Calculations on the gas-phase dissociative ionization e⁻ + Me2S2 → CH3SS⁺ + CH3 + 2 e⁻ (parent molecule: dimethyl disulfide) with CCSD(T)//ωB97X-D3(BJ) (remark: not checked against measurements) yield a thermochemical threshold E_th(0 K) of 11.04 eV.
With ωB97M(2)//PBE0-D3(BJ), we obtain for the gas-phase reaction AlEt2Cl + HF → AlEt2F + HCl (remark: not checked against measurements; the saddle lies below the separated products; the reactants first form a complex; the barrier from the reactants' complex may be much higher) a Δ‡H (one step, 298 K, from separated reactants) of -34.3 kJ mol⁻¹.
Calculations on the gas-phase dissociative electron attachment e⁻ + IrCp(CO)(NH3) → IrCp(NH3)⁻ (rearranged) + CO with ωB97M-V//ωB97X-D3(BJ) (remark: not checked against measurements) yield a thermochemical threshold E_th(0 K) of 2.54 eV.
With rev-vdW-DF2, we obtain for the band of the symmetric C-H stretch of CH3 bonded to N (one mode per cell) at the reacting site after the step N-H* + Hf(NEtMe)4 → N-Hf(NEtMe)3* + HNEtMe on (NH2 + H)/AlN(10-10) at full coverage (one NH2 atop each surface Al, one H atop each surface N) (in-plane cell area of 0.9 nm²) (remark: the product may have lower forms) a bond length averaged over the stretching bonds of 1.114 Å.
With transition-state theory with Eckart tunneling on PW6B95-D3(BJ)//ωB97X-D3(BJ), we obtain for the gas-phase protolysis SnCl4 + HI → SnCl3I + HCl (remark: the same calculation in ωB97M-V missed its lab check on rates) a decadic logarithm of the reaction rate constant in cm³ per molecule per second at 100 °C in the high-pressure limit of -22.4, a decadic logarithm of the reaction rate constant in cm³ per molecule per second at 200 °C in the high-pressure limit of -20.4, a decadic logarithm of the reaction rate constant in cm³ per molecule per second at 300 °C in the high-pressure limit of -19.0 and a decadic logarithm of the reaction rate constant in cm³ per molecule per second at 400 °C in the high-pressure limit of -18.0.
Calculations on gaseous Sb(SiH3) (name: (silyl)antimony) with ωB97M-V without VV10//ωB97X-D3(BJ) yield a permanent dipole moment (PDM) of 0.10 D.
With PBE0-D3(BJ) on r2SCAN+rVV10 geometries, we obtain for one Cl2 molecule in amorphous SiOCN with 11% H (modelled as Si40O40N18C10H14) (at one cell's bottleneck, in a ring of 11 Si, 1 C, 3 N and 7 O atoms, centred 2.12 Å from the nearest atom of the undisturbed glass, closest contact Cl to H 2.46 Å) (remark: not checked against measurements; the glass is a bond-switching model; for the intact gas, which may also react with the glass) a bottleneck energy of the easiest permeation path through the glass, relative to the permeant in vacuum of 0.25 eV and an E_a for diffusion (highest transition state on the easiest route through the glass vs. the most stable site) of 0.84 eV.
With r2SCAN on r2SCAN+rVV10 geometries, we obtain for Ca_Al substitutional defect at the 180° DW on (21-30) in wz-AlN (IDB* with kinks 2.5 u.c. apart, migration step = shift of the existing kinks, q = -1, A_wall = 82 Å² per defect) (remark: not checked against measurements) a domain-wall motion barrier without the defect, for the same wall area of 1.027 eV.